{"formula": "ZnSnSb2", "case": "(110) film, about 9 Å thick, with As for the outermost Sb", "xc": "HSE06@PBE", "ionization energy [eV]": 4.99}
{"formula": "monoclinic zinc tungstate", "case": "(001) slab, 10.0 Å thick film", "xc": "DFT (PBE)", "ionization energy [eV]": 7.74}
{"formula": "c-silicon", "case": "(001) slab, 5.4-Å-thick slab passivated with hydrogen", "xc": "DFT (PBEsol)", "ionization energy [eV]": 5.36}
{"formula": "Ge2PBr", "sg": "Pmn21", "case": "free-standing 2D crystal, layer number N = 1", "xc": "rev-vdW-DF2", "ionization energy [eV]": 5.67}
{"formula": "SrPbF4", "sg": "R-3m", "case": "(11-20) slab, 6.2 Å thick film", "xc": "DFT (PBEsol)", "ionization energy [eV]": 5.80}
{"formula": "Bi3Sb3SeS2Te6", "case": "free-standing 2D crystal", "xc": "DFT-LDA", "remark": "doubtful", "ionization energy [eV]": 5.14}
{"formula": "K2Au2GeSe4", "sg": "Fddd", "case": "(010) slab, 14.0 Å thick film", "xc": "r2SCAN meta-GGA", "ionization energy [eV]": 5.40}
{"formula": "ordered Sn0.5Ge0.5O2", "sg": "Cmmm", "case": "(100) slab, 12.9 Å thick film", "xc": "PBE+D3(BJ)", "ionization energy [eV]": 7.84}